At the r²SCAN+rVV10 with HSE06 band edges level, Pt3Sn(111) on CaSnO3(001) (orthorhombic perovskite structure) shows an n-type SBH of 1.33 eV.
At the r2SCAN level, Sb_Si substitutional defect at the Si(001)-SiO2 interface, graded-interface model (1.69×10¹⁴ per cm²) (remark: a nearly equal site gives another shift; includes band bending; an idealized interface; this method failed its lab check) shows a ΔV_dopant (electron energy, SiO2 − Si) of -0.55 eV.
At the r²SCAN+rVV10 level, the rhombohedral KDyS2(0001)/cubic SiC2N4(100) interface shows a separation work of 0.34 J/m², a minimum atom–atom distance between film and substrate of 2.76 Å and an interface dipole Δ of -3.86 eV.
At the r²SCAN+rVV10 level, the hexagonal AlB2(10-11)/cubic ZrOS(110) interface (remark: this method failed a lab check: work of separation) shows a separation work of 1.33 J/m².
According to HSE06+SOC, the junction between CdSe and InAs, coherently strained to (110)-oriented InAs has a VBO (CdSe − InAs) of -0.801 eV, a calculated band gap of CdSe of 1.382 eV and a calculated band gap of InAs of 0.300 eV.
According to dielectric-dependent PBE0, amorphous Ga0.7Zr0.3O1.65 on GaN (remark: a learned potential made the glass) has a calculated insulator band gap of 5.302 eV.
According to r²SCAN+rVV10, the monoclinic La2SiO5(100)/cubic Cu(110) interface (remark: this method missed its lab check) has a normal component of the film's electronic dielectric tensor of 3.68.
At the r2SCAN level, a Cd3Bi gate electrode on a-ZrO2 (remark: a learned potential made the glass) shows a Φ_m,vac (separated metal slab) of 3.989 eV and an unrelaxed work of adhesion of 0.477 J/m².
At the r²SCAN with HSE06 band edges level, HfPt3 deposited on 4H-SiC(0001) (remark: this method failed its lab check) shows an n-type SBH of 1.77 eV and a p-type SBH of 1.37 eV.
At the r2SCAN level, W2B deposited on InP(110) shows an interfacial energy per unit area (γ_int) of 1.85 J/m².
At the r²SCAN+rVV10 level, Au(111) on Re-ended ReB2(0001) (rhenium diboride structure) shows an ideal work of separation (W_sep) of 3.26 J/m², a work of adhesion (capped at twice the metal surface energy) of 2.45 J/m², a Young's contact angle of 0 degrees and an interfacial spacing d of 2.44 Å.
According to r²SCAN+rVV10, the cubic TiN(100)/cubic MnO(100) interface has a minimum atom–atom distance between film and substrate of 2.12 Å and an interface dipole Δ of 0.28 eV.
According to r2SCAN, amorphous Y0.6B0.4O1.29N0.14 on 4H-SiC (remark: a learned potential made the glass) has a density of the insulating layer of 4.180 g/cm³ and an ion-clamped dielectric constant of the insulator of 3.450.
According to r²SCAN with HSE06 band edges, ScIr deposited on 3C-SiC(001) (remark: this method failed its lab check) has an n-type SBH of 0.72 eV and a p-type SBH of 1.51 eV.
At the r²SCAN with HSE06 band edges level, NbSi2 deposited on O-terminated diamond(001) (remark: this method failed its lab check) shows an n-type SBH of 3.27 eV and a p-type SBH of 2.02 eV.
According to r²SCAN+rVV10, the cubic Dy2O3(110)/rhombohedral CsGeI3(11-20) interface has a separation work of 0.48 J/m², a minimum atom–atom distance between film and substrate of 1.79 Å and an interface dipole Δ of -0.73 eV.